Simulation summary

Q: What does DFT (r2SCAN) give for IrFe3 (space group Fm-3m, no. 225)?
A: The computed band gap is 0.0 eV.